DFT results

Ag6Al in R-3, #148, (11-20) slab, film thickness 3.8 Å
functional: MS0
WF: 4.35 eV

SrNiCu2 in R-3m, #166, (11-20) slab, film thickness 4.1 Å
functional: HSE06
WF: 3.65 eV

RuFeIrSi in F-43m, (110) surface, 4.2 Å film
functional: r²SCAN
WF: 4.82 eV

MgHfBi in P4/nmm, #129, (100) slab, film thickness 4.3 Å
functional: r²SCAN
WF: 3.82 eV

BaAgSi in P63/mmc, (11-20) surface, 4.4 Å film
functional: HSE06
WF: 2.86 eV

PdCu2Sn2 in P-6m2, #187, (11-20) slab, film thickness 4.4 Å
functional: SOGGA
WF: 4.55 eV

FeCuO in P4/nmm, #129, atomically thin sheet, 1 monolayer
functional: r²SCAN+rVV10
remark: not the ground state
WF: 4.26 eV

Mg3La4Sc, (110) film, about 11 Å thick
functional: r²SCAN
WF: 2.95 eV